r²SCAN+rVV10 gives KMnVTe3 in P21/m a net magnetic moment of 0.00 μB/atom.
r²SCAN predicts that rhombohedral Bi6SnO12 in R-3 has a states at Fermi level with spin-orbit coupling of 0.46 per eV per atom.